DFT results

ωB97X-D3(BJ) predicts that the gas-phase silylation RhCl(PF3)2 + SiH4 → Rh(SiH3)(PF3)2 + HCl has a Rh-Si distance (new bond in the first product) of 2.27 Å, a Rh-Si Mayer bond order (new bond in the first product) of 1.05, a Hirshfeld charge on the Rh in the first product of 0.04 e, a H-Cl distance (new bond in the second product) of 1.28 Å and a H-Cl Mayer bond order (new bond in the second product) of 0.99.